Crystal & Space group & Case & Functional & Average volume per atom [Å³/atom] \\
\hline
tetragonal MoNi$_{2}$Al & P4/mmm & - & DFT-r2SCAN & 12 \\
full-Heusler NbFe$_{2}$Al & Fm$\bar{3}$m & +2% (110) biaxial strain & DFT-PBEsol & 13 \\